DFT results

| crystal | space group | case | functional | result |
|---|---|---|---|---|
| SrAlSi5O2N7 | P1, no. 1 | - | hybrid DFT (HSE06) | calculated smallest valence-to-conduction band separation at the same k-point 5.30 eV; calculated fundamental gap including spin–orbit effects 4.80 eV |
| TaNiGa | Cmcm, no. 63 | non-spin-polarized | DFT (r2SCAN) | calculated density 12.46 g/cm3; cohesive energy 5.53 eV atom⁻¹; electronic DOS g(EF) 0.754 per eV per atom |